Calculated properties

monoclinic Al2Ga2InP5 in Cm, No. 8 was studied in GFN1-xTB (tight binding), where its polycrystalline transverse sound velocity equals 3.271 km s⁻¹ and its Debye temperature derived from elastic moduli equals 384.1 K.
monoclinic Zn3CdMg2O6 in Cm, No. 8 was studied in SevenNet-l3i5 (machine-learned potential), where its polycrystalline transverse sound velocity equals 2.747 km s⁻¹ and its Debye temperature derived from elastic moduli equals 391.4 K.
Within DFT-PBE, cubic Co4Ti4Sb3As in P-43m, No. 215 is found to have a polycrystalline transverse sound velocity of 3.273 km s⁻¹ and a Debye temperature derived from elastic moduli of 426.4 K.